- AuK₂I₅ (C2/m): vdW-DF-cx (remark: doubtful) hole effective mass (harmonic mean over directions) 0.317 mₑ
- ferberite (WFeO₄) (P2/c), (0 0 1)-oriented surface, 4.9 Å thick film: HSE06 hybrid DFT max. atomic spin moment ms 3.421 μB
- SnSi₅Ge₆ (P2), germanium-site antimony (next to 3 Si and 1 Sn), 1 out of 12: HSE06 hybrid DFT theoretical largest gap near EF 0.886 eV, theoretical electronic gap between occupied and empty levels 0.000 eV
- CuAuSrGe₂ (I4̄m2), germanium-site tin, 1 out of 10: r2SCAN+SOC (remark: doubtful: it includes the strain energy of another functional's geometry) energy of substitution 0.04 eV